{"compound": "WSc3O6", "space_group": "R3", "method": "r2SCAN+U", "density [g/cm³]": 5.72, "energy above competing phases [meV/atom]": 107}
{"compound": "FeMnSe2", "space_group": "I-42d", "method": "r²SCAN", "density [g/cm³]": 4.72, "energy above competing phases [meV/atom]": 62, "cohesive energy [eV/atom]": 3.85}
{"compound": "Sc5C2", "space_group": "C2/m", "method": "r²SCAN", "density [g/cm³]": 3.15, "energy above competing phases [meV/atom]": 14, "cohesive energy [eV/atom]": 5.53, "states at Fermi level [per eV per atom]": 0.69}
{"compound": "TiCeGe2", "space_group": "Cmcm", "method": "r²SCAN", "density [g/cm³]": 6.31, "energy above competing phases [meV/atom]": 147, "cohesive energy [eV/atom]": 4.75, "states at Fermi level [per eV per atom]": 0.66}
{"compound": "GaZr2C", "space_group": "P6_3/mmc", "method": "r²SCAN", "density [g/cm³]": 6.44, "energy above competing phases [meV/atom]": 38, "cohesive energy [eV/atom]": 6.28, "states at Fermi level [per eV per atom]": 0.30}
{"compound": "V2O5", "space_group": "C2/c", "method": "r2SCAN+rVV10", "density [g/cm³]": 3.29, "energy above competing phases [meV/atom]": 37, "cohesive energy [eV/atom]": 5.91, "experiment": "V2O5 (Pmmn): density 3.36 g/cm³ (293 K); V2O5 (orthorhombic, Pmmn): cohesive energy 3802 kJ/mol (atomization energy at 0 K)"}
{"compound": "MnCaSiO4F", "space_group": "P-1", "method": "r²SCAN", "density [g/cm³]": 3.62, "cohesive energy [eV/atom]": 5.76}
{"compound": "ScPdTe3", "space_group": "R-3", "method": "r2SCAN+rVV10", "density [g/cm³]": 6.63, "energy above competing phases [meV/atom]": 161, "cohesive energy [eV/atom]": 3.97, "states at Fermi level [per eV per atom]": 0.71}
{"compound": "Fe5ZrGe", "space_group": "Cmcm", "method": "r²SCAN", "density [g/cm³]": 7.90, "energy above competing phases [meV/atom]": 212, "cohesive energy [eV/atom]": 4.75, "states at Fermi level [per eV per atom]": 0.61}
{"compound": "Ru2SiO7", "space_group": "P2_1", "method": "r2SCAN+rVV10", "density [g/cm³]": 4.75, "energy above competing phases [meV/atom]": 69, "cohesive energy [eV/atom]": 5.41}
{"compound": "WSbO5", "space_group": "P21/c", "method": "r2SCAN+rVV10", "density [g/cm³]": 7.37, "energy above competing phases [meV/atom]": 22, "cohesive energy [eV/atom]": 5.62}
{"compound": "TaSnLaO6", "space_group": "P2_1/m", "method": "r2SCAN+rVV10", "density [g/cm³]": 7.49, "energy above competing phases [meV/atom]": 16, "cohesive energy [eV/atom]": 6.70}
{"compound": "TiGaScO5", "space_group": "P2_1/c", "system": "non-spin-polarized", "method": "r2SCAN+U", "density [g/cm³]": 4.28}
{"compound": "La3AcAl4O12", "space_group": "Cmmm", "method": "HSE", "density [g/cm³]": 7.14, "energy above competing phases [meV/atom]": 4}
{"compound": "ZrMoO4", "space_group": "P21/c", "method": "r²SCAN", "density [g/cm³]": 6.01, "energy above competing phases [meV/atom]": 34, "cohesive energy [eV/atom]": 6.67, "states at Fermi level [per eV per atom]": 0.08}
{"compound": "NaPb3PmO5", "space_group": "P-1", "method": "r²SCAN", "density [g/cm³]": 7.24, "energy above competing phases [meV/atom]": 10}